bare rutile GeO2(110), ordered monolayer of the phosphonic acid C18H39O3P (R-PO(OH)2 → RPO3H* + H*, R = octadecyl, H* on a surface anion) by BEEF-vdW on rev-vdW-DF2 geometries (remark: not checked against measurements; sensitive to the slab's thickness; a small difference, which magnifies errors; at one density or more, not every molecule is bonded to the surface; at one density or more, protons moved, so the layer isn't quite the equation's product) => grafting energy per additional molecule between grafting densities of 3.74 and 4.20 nm⁻² (negative = favourable) -2.4 eV
amorphous In-Ga-Zn oxide (In:Ga:Zn = 5:1:6), O atom (bonded to 1 Ga and 3 Zn; 3.57 Å from the defect) at an O vacancy with one H 2.7 Å away (charge -1; as H on metal; the missing O was bonded to 1 In and 3 Zn; the metals nearest to the vacant site are Zn at 1.6 Å, Zn at 1.8 Å, In at 2.0 Å, Zn at 2.2 Å and Zn at 3.1 Å) by LAK on r2SCAN geometries (remark: such values missed their lab check; a learned potential made the glass; it may ionize in a larger cell; metals trap two of the electrons, and in HSE06 such forms are almost never as stable as charge +1) => ¹⁷O quadrupole coupling constant (C_Q) -3.79 MHz